With r2SCAN, we obtain for cubic CdTe [F$\bar{4}$3m, #216] (in hydrostatic tension) a smallest elastic wave modulus under an average linear strain of 8% of 9.7 GPa and a smallest elastic wave modulus under an average linear strain of 10% of 6.0 GPa.
Calculations on the reaction Mg* + 2 HCl(g) + en(g) → Mg vacancy holding 2 H + MgCl2(en)(g) (en = ethylenediamine) at a top Mg atom (originally bonded to 5 O) on MgO (100) surface, no adsorbates (1.41 nm² cell) with RPBE//r2SCAN+rVV10 (remark: not checked against measurements) yield a ΔE$_{rxn}$ per atom removed (overall reaction) of -0.97 eV.
With r2SCAN, we obtain for Na substituting for In in tetragonal InAlP$_2$ [P$\bar{4}$m2, #115] a nearest-neighbour Na–P distance, charge state +1 of 2.73 Å, a Na off-site displacement, q = +1 of 0.62 Å, a nearest-neighbour Na–P distance, charge state -1 of 2.63 Å, a Na off-site displacement, q = -1 of 0.05 Å, a nearest-neighbour Na–P distance, charge state -2 of 2.61 Å and a Na off-site displacement, q = -2 of 0.01 Å.
Calculations on a free-standing (100) film of 6 cation layers cut from polar orthorhombic (Pca21) Hf0.5Zr0.5O2 (polar axis c, Hf and Zr in alternate planes, 1×2 cell, bare, doped with 1 Ca for Hf and 1 O vacancy per 51 Å² cell, dopants in the outermost cation layer at the face with the lower vacuum level before doping) with PBEsol on r2SCAN+rVV10 geometries (remark: the same calculation in r2SCAN+rVV10 missed its lab check; the doped film is only metastable with the dopants in the middle; includes a rearrangement of a face with the dopants in the middle) yield a Ca dopant segregation energy referenced to the mid-film position, negative for favorable segregation of -1.316 eV per Ca.
With HSE06, we obtain for a Zn substitutional paired with an interstitial Na atom in diamond cubic Si (charge 0, spin 1/2, about Cs symmetry, nucleus: Si with 3 Si at 2.33 to 2.40 Å, 1 Zn at 2.45 Å and 1 Na at 2.73 Å, 4.02 Å from the atom with the most spin, mean of 2 alike) (remark: probably depends on the cell's size) a ∫(ρ↑ − ρ↓) dV over the atom's Voronoi cell of 0.030 electrons, an integrated s spin density inside the atomic PAW sphere of 0.001 electrons, a net p-electron spin within the atom's projector augmented-wave sphere of 0.012 electrons and a d-orbital spin population in the atom's PAW sphere of 0.001 electrons.
With r2SCAN, we obtain for Bi on Rh's site in RhAl [Pm-3m] (rich limits set by the pure elements or spontaneous vacancies, ignoring other compounds) (remark: not checked against measurements; may not be converged with the cell's size) a defect formation energy of dissolved Bi, Rh-rich chemical potentials, bulk Bi reference of 6.65 eV and a defect formation energy of dissolved Bi, Al-rich chemical potentials, bulk Bi reference of 4.87 eV.
Calculations on Ce on Sc's site in ScAl7N8 [Cm] (an ordered alloy) with r2SCAN with HSE06 band edges (remark: such peaks were too low in GaN; not checked against measurements) yield an emission maximum assuming radiative hole capture by a center of charge 0 of 2.67 eV.
With r2SCAN ΔSCF on r2SCAN+rVV10 geometries, we obtain for an O atom (bonded to O, and to 2 Ga of the surface) of intact adsorbed O3 on bare (110) face of GaAs (coverage 0.74 per nm²) (remark: not checked against measurements; at best metastable, as a reacted form is lower; a bond of the surface opens) an initial-state contribution to the O 1s core-level shift relative to O bonded to O in gas-phase O$_3$ of -0.95 eV.
With r2SCAN+rVV10 on r2SCAN geometries, we obtain for the recoil ejection of HfF4 from the surface of fluorinated monoclinic HfO2(-111), with 18.3 F per nm², then modified (O replaced by 2 F: 2.3 per nm²) (kick along the outward normal to the group HfF4 as a whole with ligands that it shared with its neighbours, which has 3 Hf-F and 2 F-Hf bonds to the surface and whose Hf lies 1.52 Å below the highest atom, 1.31 nm² cell at 0 K) (remark: not checked against measurements) an unrelaxed removal energy of neutral HfF$_4$ (all atoms fixed) of 10.98 eV.
Calculations on the reaction Al(CH3)I2* → Al(CH3)I* + I* on Mo(110) with rev-vdW-DF2 yield an Al-I separation at the saddle point for the dissociating bond of 3.78 Å, a magnitude of the TS imaginary frequency with the slab atoms held fixed of 43 1/cm and a net atomic Bader charges summed over the adsorbate in the transition state of -0.40 e.
Calculations on a self-supporting film (orientation (0001), thickness 3.01 nm) of hexagonal Ti [P6$_3$/mmc, #194] (13 atomic layers) with r2SCAN (remark: magnetic here, unlike the bulk, perhaps spuriously) yield a relaxed interlayer distance between layers 1 and 2 from the top of 2.198 Å, a relaxed interlayer distance between layers 2 and 3 from the top of 2.405 Å and a relaxed interlayer distance between layers 3 and 4 from the top of 2.285 Å.
Calculations on the ligand transfer F* + PCl3 → Cl* + PFCl2, which hands Cl to a top Si atom (originally bonded to 3 O and 1 F) on crystalline SiO$_2$ in the α-cristobalite form, (101) face, with 4.9 F atoms/nm² (1.63 nm² cell) with ωB97M-V//r2SCAN+rVV10 (remark: r2SCAN+rVV10 missed its lab check on barriers) yield an activation energy E$_a$, referenced to the adsorbed state of 2.24 eV, a transition-state energy relative to the separated reactants of 1.87 eV, a backward barrier from the adsorbed product state of 1.95 eV and an overall energy barrier, desorption included (largest energy rise from any state to any later state) of 2.24 eV.